At the binary-encounter-Bethe (BEB) theory on Hartree-Fock orbitals with an ωB97M-V threshold level, gaseous SiH2(OH) (name: dihydrido(hydroxo)silicon) (remark: not checked against measurements) shows a total electron-impact ionization cross section at 10 eV of 0.264 Å², a total electron-impact ionization cross section at 12 eV of 0.536 Å², a total electron-impact ionization cross section at 15 eV of 1.06 Å², a total electron-impact ionization cross section at 20 eV of 2.27 Å², a total electron-impact ionization cross section at 30 eV of 4.08 Å² and a total electron-impact ionization cross section at 50 eV of 5.44 Å².

At the ωB97X-D3(BJ) level, gaseous Zr(SMe)4⁺ (doublet, cation of: tetrakis(methanethiolato)zirconium) shows a zero-point energy of 4.288 eV.

According to RPBE//rev-vdW-DF2, a (2 1 1) slab of titanium trialuminide (Al₃Ti) (space group I4/mmm, tetragonal) (outer planes as cut: Al/Ti/Al/Al at depths of 0.0/0.4/0.8/1.3 Å, axes: 3.8 × 3.8 × 8.6 Å) (remark: not checked against measurements) has a surface energy (at mid-range chemical potentials) of 1.76 J/m².

According to r2SCAN+rVV10, a surface O atom (bonded to 2 Al, and to Ta of the adsorbate; level with the adsorbate-free surface's top heavy atom) beside the adsorbed product of the step O-H* + TaCl5 → O-TaCl4* + HCl on hydroxylated (0001) surface of α-Al₂O₃ with a bridging OH density of 15.3 nm⁻² (coverage 0.73 per nm²) (remark: the product may have lower forms) has a shortest bond length O-Al of 1.88 Å, a longest bond length O-Al of 1.98 Å and a bond length O-Ta (to the adsorbate) of 1.89 Å.

According to LAK + a Boltzmann-Landauer line model, a polycrystalline fcc Ag interconnect with a 0.5 nm non-conducting liner (trench twice as deep as wide, 295 K, diffuse walls, grains as long as the conductor is wide) (remark: not checked against measurements; some of the line model's inputs missed their lab checks; the grain boundaries' resistance may not be converged; the grain boundaries' resistance may depend on the cell) has a resistance per length (8 nm wide trench) of 1240 Ω/μm, a resistance per length (10 nm wide trench) of 625 Ω/μm, a resistance per length (15 nm wide trench) of 190 Ω/μm, a resistance per length (20 nm wide trench) of 84.4 Ω/μm and a resistance per length (50 nm wide trench) of 7.54 Ω/μm.

At the r2SCAN meta-GGA level, S substitution for Ni at the (110) TB in MnP-type NiSi (substituting on the most open Ni site, one solute atom per 0.68 nm²) (remark: not checked against measurements) shows a segregation energy from a substitutional site in bulk NiSi (negative if bound) of -0.39 eV.

At the rev-vdW-DF2 level, surface-bound SiBr₂ on (101̄1)-oriented hexagonal MoSi₂ with silicon termination (remark: some starts fell apart, so it may be short-lived) shows a zero-point energy change on adsorption of 0.04 eV, a net Bader charge on the adsorbate of -0.19 e, a work function change on adsorption (one adsorbate per 1.07 nm²) of 0.22 eV and a highest harmonic wavenumber of the adsorbate of 414 cm-1.

At the r2SCAN+rVV10 on rescaled rev-vdW-DF2 geometries level, O in place of one Al atom 5.8 Å below the Al-terminated RuAl(100) surface (O relaxes off the site) (remark: the same calculation in rev-vdW-DF2 missed its lab check on pure metals) shows a substitution energy (O taken from gaseous H2O minus H2, Al returned to solid Al) of 4.98 eV.

At the scalar-relativistic PBE0 level, a neutral Zr atom interacting with a neutral Pb atom in vacuum (lowest electronic state found, relative to the separate atoms) (remark: not checked against measurements) shows an interaction energy (0.8 Å apart) of 739.7 eV, an interaction energy (0.9 Å apart) of 454.7 eV and an interaction energy (1 Å apart) of 288.4 eV.

According to GGA-PBEsol, B-doped wurtzite Al₀.₇₅Sc₀.₂₅N with B on 8.33% of cation sites ((0001) film at -2% biaxial strain, one quasi-random Al32Sc12B4N48 cell) (remark: not checked against measurements) has a longitudinal sound speed along c at open circuit of 9.40 km/s.

According to PBEsol ΔSCF on r2SCAN+rVV10 geometries, an O atom (in ClMoO2; bonded to Mo, and to W of the surface) of the adsorbed product of the step MoO2Cl2 → MoO2Cl* + Cl* on bare W(110) (coverage 0.88 per nm²) (remark: not checked against measurements; the product may have lower forms) has a core-level O 1s binding-energy shift (relative to O bonded to Mo in gaseous MoO2Cl2, after adding the adsorbate-free surface's work function) of -3.34 eV.

At the r2SCAN+rVV10 level, a slab model of the tetragonal HfO₂ (110) surface (P42/nmc, free-standing, 8 cation layers) (indexed on a 3.6 × 3.6 × 5.2 Å cell, with 2 H2O taken up on each face per 26 Å² cell) (remark: the same calculation in HSE06 missed its lab check; it may have no barrier to the lower form; sensitive to the arrangement of H; only metastable; the k-mesh can miss a band edge) shows an ionisation energy (from the bulk band edge, mean of both faces) of 5.95 eV.

According to rev-vdW-DF2, the reaction cyclo[CH2CH2CH2CH2CH2]* → cyclo[CH2CH2CH2CH2CH]* + H* on Cu(111) (remark: not checked against measurements) has a reaction energy (each species adsorbed separately) of 0.95 eV.

According to HSE06-D3(BJ)//r2SCAN+rVV10, the reaction WF5* + H2 → WHF4* + HF on amorphous Si₃N₄ at coverages of 4.3 NH₂/nm² and 4.3 NH/nm² after conversion of one N-H* site to N-WF₅* by WF₆ with release of HF (1.16 nm² cell) (remark: not checked against measurements; its edge-sharing tetrahedra may be unusually reactive; one patch of a glass that a learned potential made; the precursor's own reaction is doubtful; the slab has a lower form) has a reaction energy (from the separated reactants to the separated products) of 1.28 eV and a reaction energy (from the separated reactants to the separated products, with the surface annealed) of 1.13 eV.

According to transition-state theory on r2SCAN+rVV10, the reaction [C4H9S]* + HfCp(NMe2)3 → NMe2* + [C4H9S]Hf(C5H5)(NMe2)2 (HfCp(NMe2)3 = (cyclopentadienyl)tris(dimethylamido)hafnium) at a full inhibitor layer of butanethiol (bound by BuSH → C4H9S* + ½ H2; 5.7 per nm²) on clean (0001) surface of ruthenium (1.57 nm² cell, gas at 10 Pa) (remark: not checked against measurements; a structure isn't fully relaxed; a surface atom is drawn up, over an unknown barrier; an inhibitor lifts off the surface, over an unknown barrier; from a constrained structure, not a true saddle; the final products' energy is unknown; with estimated vibrations) has a log10 of the net rate per site in s⁻¹, ignoring competing reactions (150 °C) of -73.8, a log10 of the net rate per site in s⁻¹, ignoring competing reactions (250 °C) of -61.0 and a log10 of the net rate per site in s⁻¹, ignoring competing reactions (350 °C) of -52.3.

At the r2SCAN meta-GGA level, Ag at the Cu(111)/TaN(0001) coincidence interface with Ta-terminated WC-type TaN (one solute atom per 0.66 nm², matched at 4:3 surface cells, rotated by 30°, TaN strained by -0.6% and -0.6%) (remark: this method missed its lab check; an idealized interface, with no sites tried inside the TaN; the host has moments that may be an artifact; the conductor would break within itself first) shows a Rice-Wang change in the work of separation per solute atom (negative if embrittling) (solute on the TaN fracture surface) of -0.89 eV and a change in the work of separation per area (solute on the TaN fracture surface) of -0.21 J/m².

According to r2SCAN+rVV10//rev-vdW-DF2, SiH3Cl adsorbed on Si-terminated CoSi2(111) (remark: the same calculation in rev-vdW-DF2 missed its lab check on binding energies) has a harmonic free energy of adsorption at 10 Pa (200 °C) of 0.79 eV, a harmonic free energy of adsorption at 10 Pa (300 °C) of 1.00 eV and a harmonic free energy of adsorption at 10 Pa (400 °C) of 1.20 eV.

At the HSE06 hybrid DFT level, anti-rutile dititanium nitride (remark: not checked against measurements) shows a Fermi surface area summed over both spins of 23.7 Å⁻², a mean Fermi velocity of 5.13 ×10⁵ m/s and a density of states at the Fermi level of 0.364 states/(eV atom).

According to r2SCAN meta-GGA, a Zn atom (bonded to 5 O; 3.72 Å from the defect) at an O vacancy holding two H (charge 0; as two H on metals; the missing O was bonded to 1 Ga and 3 Zn; nearest metals Ga at 1.9 Å, Zn at 2.0 Å, Zn at 2.0 Å, Zn at 2.3 Å and Ga at 3.4 Å) in amorphous multicomponent oxide with In, Ga and Zn cations in a mole ratio of 1:3:6 (remark: not checked against measurements; a learned potential made the glass; with the core hole its sign may differ) has an initial-state Zn 1s binding-energy shift (relative to its element's mean in the defect-free film) of 0.03 eV and an initial-state Zn 1s binding-energy shift (relative to the same atom without the defect) of 0.09 eV.

According to B2GP-PLYP-D3(BJ)//ωB97X-D3(BJ), the gas-phase dissociative electron attachment e⁻ + HCOOMe → CH2OCHO⁻ + H (parent molecule: methyl formate) (remark: not checked against measurements) has a thermochemical threshold energy at 0 K of 3.44 eV.

According to a mean-field microkinetic model on RPBE//rev-vdW-DF2 (worse than guessing on published processes), thermal ALD of RhAl on Al/Rh-terminated RhAl(110) from RhH(PF3)4, then Al(C2H5)3 (doses: 10 Pa for 2 s then 100 Pa for 10 s, with 5 s purges) (remark: this model missed its lab check; growth from the precursor alone may be false; saturation is unsure, as dense layers rebuild the surface; no growth of RhAl; that may be false, as this functional puts deposition too far uphill) has a net Al growth per cycle (100 °C) of 0.00 atoms/nm², a net Rh growth per cycle (100 °C) of 0.00 atoms/nm², a net Al growth per cycle (200 °C) of 0.00 atoms/nm² and a net Rh growth per cycle (200 °C) of 0.00 atoms/nm².

At the HISS level, interstitial H in amorphous InGaZnO4 of low density (5.53 g/cm³) (168-atom sample no. 7) (remark: a learned potential made the glass; the activation energy is too high, to judge by measurements) shows a long-range migration barrier from the deepest site (charge +1) of 1.43 eV.

At the LAK + Boltzmann transport with a constant relaxation time level, Cu₂MgLa (space group P6₃/mmc, hexagonal) (r2SCAN structure) (remark: the same calculation in r2SCAN missed its lab check on Hall coefficients for a constant mean free path; so anisotropic that a polycrystal's value can lie far from the mean) shows an ordinary weak-field Hall coefficient at 295 K (negative if electron-like) (field along a) of 1.98 ×10⁻¹⁰ m³/C, an ordinary weak-field Hall coefficient at 295 K (negative if electron-like) (field along c) of 1.49 ×10⁻¹⁰ m³/C and an ordinary weak-field Hall coefficient at 295 K (negative if electron-like) (averaged over directions) of 1.82 ×10⁻¹⁰ m³/C.

At the HSE06 hybrid DFT level, a vacant O site near the interface of (001)-oriented monoclinic HfO₂ on amorphous SiO₂ (0.2 Å into the monoclinic HfO2 from interface 1, total charge +1, reaction: H in the O vacancy → the vacancy + H on a nearby anion) (remark: one path at one site in one model; an end point may not be fully relaxed; the path dips below its start; not checked against measurements) shows a reaction energy (final less initial state) of 1.52 eV.

At the LAK on r2SCAN geometries level, 4H-SiC (P63mc) with N on 2.08% of the Si sites (1.0×10²¹ cm⁻³) (periodic array of neutral dopants, site beside 4 C (hexagonal), at the undoped r2SCAN lattice, site symmetry 3m, no spin-orbit coupling) (remark: not checked against measurements; another form is close in energy, and other methods may prefer it) shows a calculated mean energy of the lowest minority-spin impurity band in the gap (above the valence band edge) of 0.30 eV, a calculated bottom of the lowest minority-spin impurity band in the gap (above the valence band edge) of 0.15 eV, a calculated top of the lowest minority-spin impurity band in the gap (above the valence band edge) of 0.50 eV, a filling of the lowest minority-spin impurity band in the gap of 100 %, a share on N of the lowest minority-spin impurity band in the gap of 23 % and a share on N's neighbors of the lowest minority-spin impurity band in the gap of 26 %.

At the ωB97M-V/SMD//B3LYP-D4 level, the second intermediate in the aqueous cleavage of the Ge-H bond of GeH(GeH3)(OH)-H (a cluster model of germanium) by OH⁻ (3 further explicit waters, etchant at 1 mol/L, associative path; at this point: with the bond broken and a new group on the center) shows an intrinsic atomic orbital charge on the central Ge of 1.03 e and an intrinsic atomic orbital charge on the leaving H of -0.56 e.

According to binary-encounter-Bethe (BEB) theory on Hartree-Fock orbitals with an ωB97M-V threshold, gaseous (CH2SiH3)2 (name: 1,4-disilabutane) (remark: not checked against measurements) has an electron energy at the peak of the ionization cross section of 66 eV.

According to optB88-vdW//r2SCAN+rVV10, the reaction [C2H2N3]* + Ru(EtCp)2 → EtCp* + [C2H2N3]Ru(EtCp) (Ru(EtCp)2 = bis(ethylcyclopentadienyl)ruthenium) at a full inhibitor layer of 1,2,4-triazole (bound by triazole + OH* → C2H2N3* + H2O; 3.4 per nm²), less one molecule per cell, on amorphous SiO2 with 4.1 OH per nm² (1.45 nm² cell) (remark: not checked against measurements; one patch of a glass that a learned potential made; the slab has a lower form) has a reaction energy (from the separated reactants to the separated products) of 2.31 eV.

At the HSE06 hybrid DFT level, a Si atom (bonded to 3 Si at 2.34 to 2.35 Å; 0.0 Å from the defect's centre; 0.7 Å into the Si from the interface) at a Si dangling bond (backed by three Si, a model of the Pb1 centre) (charge -1; 0.7 Å into the Si from the interface) in a stack of SiO2 on Si(001) (model 3) (remark: one small model of the interface) shows an intrinsic-atomic-orbital (IAO) charge of Si (ground state) of -0.39 e.

At the r2SCAN+rVV10 level, the Mo_n cluster (n = 3) on Si(100)-(2×1) precovered with one OH + H pair per dimer, all OH on a single side of the dimer row (lowest form found, including any reaction with the surface) (remark: this method missed its lab check; an atom lies within the surface; includes the cost of raising sunken adatoms to the surface; it reacts with the surface, and a lower structure may well be missing) shows a binding energy per atom against isolated adatoms (positive if bound) of 1.07 eV.

At the r2SCAN+SOC + Boltzmann transport with a constant mean free path level, MnP-type zirconium monotelluride (space group Pnma, orthorhombic) (r2SCAN structure, axes b < c < a) (remark: not checked against measurements) shows a transverse orbital magnetoresistance Δρ/ρ (averaged over three axes, with field times mean free path at 100 T nm) of 3.0 %, a transverse orbital magnetoresistance Δρ/ρ (averaged over three axes, with field times mean free path at 1000 T nm) of 92 %, a longitudinal orbital magnetoresistance Δρ/ρ (averaged over three axes, with field times mean free path at 100 T nm) of 0.91 % and a longitudinal orbital magnetoresistance Δρ/ρ (averaged over three axes, with field times mean free path at 1000 T nm) of 20 %.

According to optB88-vdW//rev-vdW-DF2, Mo(CH2CHCH2)Cp(CO)2 adsorbed on Mo(110) precovered with 11.4 H per nm² (1.75 nm² cell) (remark: the same calculation in rev-vdW-DF2 missed its lab check on clean surfaces; an adsorbed state may be short-lived) has an adsorption energy (negative if bound) of -3.04 eV.